Calculated properties

HSE gives a Mn(Ga)-H(i) pair in wurtzite gallium nitride [P6_3mc, No. 186] (charge 0, spin 5/2, about C3v symmetry, nucleus: N with 4 Ga at 1.99 to 2.00 Å and 1 Mn at 2.46 Å, 2.46 Å from the atom with the most spin) a ¹⁴N isotropic hyperfine coupling constant of 5.07 MHz, a ¹⁴N anisotropic hyperfine constant b (A∥ = a + 2b) of 0.48 MHz, an e²Qq/h (¹⁴N) of 0.33 MHz, an EFG asymmetry parameter η of 0.00, a spin density integrated over the atom's Voronoi cell of 0.065 electrons and a net s-electron spin within the atom's projector augmented-wave sphere of 0.009 electrons.
PBEsol on HSE06 geometries predicts that a Sc(Al)-V(N) pair in wurtzite aluminum nitride (charge 0, spin 1/2, about Cs symmetry, nucleus: N with 4 Al at 1.87 to 1.89 Å, 3.62 Å from the atom with the most spin, mean of 2 alike) has a ¹⁴N isotropic hyperfine coupling constant of 18.9 MHz, a ¹⁴N anisotropic hyperfine constant b (A∥ = a + 2b) of 2.23 MHz, an e²Qq/h (¹⁴N) of -0.15 MHz and a spin density integrated over the atom's Voronoi cell of 0.053 electrons.